Calculated properties

compound	case	method	remark	A_iso(²⁵Mg) [MHz]	²⁵Mg axial hyperfine parameter b (A∥ = a + 2b) [MHz]
rock salt MgO	Sc_Mg–v_Mg complex, charge +1, spin 1, about C2v symmetry, nucleus: Mg with 6 O at 2.00 to 2.23 Å, 2.23 Å from the atom with the most spin, mean of 2 alike	DD-PBE0 on HSE06 geometries	HSE06, which gave the structure, may spread the hole too far; the isotropic part lacks core polarization	2.66	-0.46